DFT results

With transition-state theory on HSE06-D3(BJ)//r²SCAN+rVV10 with a CCSD(T) cluster correction, we obtain for the etch step (*Si)GeH(OH)2 → *Si(OH) + GeH(OH)(g) (GeH(OH) leaving) on Si(111) with a monolayer of H (one on each outermost Si atom) (computational cell spanning 1.15 nm² in the surface plane) (remark: r2SCAN+rVV10 missed its lab check on barriers) a lg(k/s⁻¹) for surmounting the energy barrier at 25 °C of -9.6, a lg(k/s⁻¹) for surmounting the energy barrier at 250 °C of -0.1 and a lg(k/s⁻¹) for surmounting the energy barrier at 600 °C of 5.0.